Calculated properties

YHg3 [P63/mmc, #194], cell and coordinates from the r²SCAN meta-GGA | r2SCAN | product ρλ of resistivity and mean free path (constant mean free path, along a) 13.7 ×10⁻¹⁶ Ω m² | product ρλ of resistivity and mean free path (constant mean free path, along c) 14.2 ×10⁻¹⁶ Ω m² | product ρλ of resistivity and mean free path (constant mean free path, from the conductivity's mean over directions) 13.8 ×10⁻¹⁶ Ω m²
gas-phase ion-pair formation e⁻ + CoCl2(NHMe2) → CoCl2⁻ + HNMe2⁺ + e⁻ | r2SCAN-D4//ωB97X-D3(BJ) (remark: not checked against measurements) | thermochemical threshold energy at 0 K 6.75 eV
BaPt4Ge12 [Im-3, #204], cell and coordinates from the r²SCAN meta-GGA | r2SCAN with spin–orbit coupling + Boltzmann transport with a constant relaxation time (remark: the same calculation in r2SCAN missed its lab check on Hall coefficients for a constant mean free path) | ordinary weak-field Hall coefficient at 295 K (negative if electron-like) 1.07 ×10⁻¹⁰ m³/C
HfO2 on Si(001), Si dangling bond (backed by three Si) with P in place of the Si (charge 0; 0.5 Å into the Si from the interface; nearest its centre are P at 0.0 Å, Si at 2.3 Å and Si at 2.3 Å) in a stack | PBEsol on HSE06 geometries (remark: atoms' shifts narrowly missed their lab check; one small model of the interface) | initial-state O 1s binding-energy shift caused by the defect (mean over 2 atoms 3.9 Å from the defect's centre) -0.01 eV | initial-state Si 2p binding-energy shift caused by the defect (mean over 2 atoms 3.9 Å from the defect's centre) 0.04 eV | initial-state Si 2p binding-energy shift caused by the defect (mean over 2 atoms 4.1 Å from the defect's centre) 0.06 eV | initial-state Hf 4f binding-energy shift caused by the defect (one atom 4.1 Å from the defect's centre) 0.00 eV
a-Al2O3 slab with 7.2 surface OH per nm², reaction MoOF4 → MoOF3* + F* at a full inhibitor layer of bis(dimethylamino)dimethylsilane (bound by SiMe2(NMe2)2 + H* → SiC4H12N* + C2H7N; 1.8 per nm²), less one molecule per cell,, surface cell area 1.11 nm², p = 10 Pa | transition-state theory on r2SCAN+rVV10 (remark: not checked against measurements; from a constrained structure, not a true saddle; one patch of a glass that a learned potential made; the constraint may raise the top; the slab has a lower form; the top lies beyond the product, and no barrier on the way was located; with estimated vibrations) | log10 of the prefactor of the reaction from the adsorbed state in s⁻¹ (400 °C) 13.2
clean NiSi(010) slab (Miller indices referred to the Pnma cell with b shortest), Ga atom (in C2H5Ga; bonded to C, and to 2 Ni of the surface) of reacted GaEt3 (split into C2H5Ga (on Ni) and 2 × C2H5 (on Si)), coverage 0.89 × 10¹⁴ cm⁻² | r2SCAN ΔSCF on r2SCAN+rVV10 geometries (remark: not checked against measurements; the thin slab distorts; the surface is metastable, as it has a lower form; other products may be lower) | core-level Ga 2p3/2 binding-energy shift (relative to Ga bonded to 3 C in gaseous GaEt3, after adding the adsorbate-free surface's work function) -1.42 eV | initial-state part of the Ga 2p3/2 shift (relative to Ga bonded to 3 C in gaseous GaEt3, after adding the adsorbate-free surface's work function) 1.76 eV | final-state (screening) part of the Ga 2p3/2 shift (relative to Ga bonded to 3 C in gaseous GaEt3, after adding the adsorbate-free surface's work function) -3.18 eV
wurtzite BeO [P63mc], As on O's site, charge -1, no free-carrier scattering, 1e20 defects/cm³, averaged over directions | HSE06 (partly with r2SCAN force constants) + T-matrix and Boltzmann transport (remark: the same calculation in r2SCAN missed its lab check on dopants that give free carriers; the defect's scattering is probably a little low; the change in the bonds probably reaches beyond the atoms calculated) | lattice thermal conductivity at 300 K (with only the defect's force-constant change) 190 W/(m K)
SiOCH model surface of methylated a-SiO2 (2.8 Si-CH3/nm², 1.4 OH/nm²), N,N-dimethylaniline adsorbed, in-plane cell area 1.45 nm² | transition-state theory on optB88-vdW//r2SCAN+rVV10 (remark: not checked against measurements; one patch of a glass that a learned potential made; the slab may have a lower form) | Arrhenius activation energy of molecular desorption (250 °C) 1.01 eV | log10 of the rate constant of molecular desorption in s⁻¹ (150 °C) 6.3 | log10 of the rate constant of molecular desorption in s⁻¹ (250 °C) 8.6 | log10 of the rate constant of molecular desorption in s⁻¹ (350 °C) 10.1 | log10 of the rate constant of molecular desorption in s⁻¹ (450 °C) 11.2
loss of the cyclo-CCH2CH2CHCHCH2CH2CH ligand from Ru(cyclo-CCH2CH2CHCHCH2CH2CH)(CH2CHCH2)2* to the Ru(0001) surface, leaving Ru(CH2CHCH2)2* | rev-vdW-DF2 (remark: this method missed its lab check; the barrier may be far too high, as the path may not begin at the reactant's lowest pose) | activation barrier from the adsorbed reactant 0.79 eV
O vacancy in amorphous In–Ga–Zn–O with a cation ratio In:Ga:Zn of 1:3:6, realization no. 8 of the 154-atom cell, electron chemical potential at the CBM, atomic reference ½O2 | HSE06 (relaxed in HSE06) (remark: a learned potential made the glass; not checked against measurements) | formation energy at the most stable site (charge +2) 2.61 eV | formation energy at the most stable site (charge 0) 2.57 eV
initially bare TiN(100), then modified (N replaced by O: 2.8 per nm²), recoil ejection of O from the surface, kick along the outward normal to the O atom, which has 5 O-Ti bonds to the surface and lies 0.14 Å below the highest atom, 0.71 nm² cell at 0 K | r2SCAN | mean length of its O-Ti bonds to the surface (before the kick) 2.21 Å | Bader charge of the kicked O (before the kick) -1.42 e | mean Bader charge of the Ti bonded to it (before the kick) 1.74 e
gas-phase dissociative electron attachment e⁻ + RhCp(CO)(NCMe) → Rh(CO)(NCMe)⁻ + Cp, NCMe: acetonitrile | PBE0-D3(BJ)//ωB97X-D3(BJ) (remark: not checked against measurements) | thermochemical threshold energy at 0 K 2.25 eV